BaCo2Sb2 [I4/mmm, no. 139] was studied in HISS (remark: doubtful: it relaxed to a cell whose proportions differ from the given one's by over 8%; without LO-TO splitting), where its ω_max(Γ) equals 191 cm⁻¹. ScInBiO2 [I4mm, no. 107] ((001)-plane biaxial strain: +2.4%) was studied in MACE-MPA-0 (machine-learned potential) (remark: without LO-TO splitting), where its ω_max(Γ) equals 495 cm⁻¹. InAu2ZnAl [P3m1, no. 156] was studied in PBEsol (remark: without LO-TO splitting), where its ω_max(Γ) equals 264 cm⁻¹. Al2GaN2As [P3m1, no. 156] was studied in r²SCAN (remark: without LO-TO splitting), where its ω_max(Γ) equals 655 cm⁻¹. chalcopyrite MgGeSb2 (external pressure of 1.5 GPa) was studied in PBEsol+D3(BJ) (remark: without LO-TO splitting), where its ω_max(Γ) equals 286 cm⁻¹. TiTa3Si2 [Fmm2] (+0.5% biaxial strain in the (001) plane) was studied in HSE06 (remark: without LO-TO splitting), where its ω_max(Γ) equals 433 cm⁻¹. Within PET-OMat-S (machine-learned potential), Y2Fe4Si3Ge [Amm2, no. 38] (remark: without LO-TO splitting) is found to have an ω_max(Γ) of 415 cm⁻¹. Within r²SCAN, TiRh5 [Cmmm, no. 65] (external pressure of 10 GPa) (remark: without LO-TO splitting) is found to have an ω_max(Γ) of 278 cm⁻¹.